InZnPS in R3m, point defect H_i, defect formation energy minimized over growth conditions
functional: r2SCAN with HSE06 band edges
defect formation energy at the valence band maximum (q = +1): 0.85 eV
defect formation energy at the valence band maximum (q = -1): 3.03 eV

NdP3O9 in C2221, (001) surface, ending in half a plane of O over O and PO3, from the bulk band edges
functional: HSE06
remark: 4f levels left out
EA: 1.06 eV

PdMgLaGe2(1 0 1) in I-4m2, terminated by half a plane of La over Mg and, on the other side, terminated by half a plane of La over Pd
functional: r2SCAN
average surface energy: 1.31 J m⁻²
half the trace of the mean surface stress tensor (tensile positive): 0.6 N/m

ZnSi0.25Ge0.75N2 in Pna2_1, random solid solution
functional: r2SCAN
formation energy from the elements: -0.49 eV/atom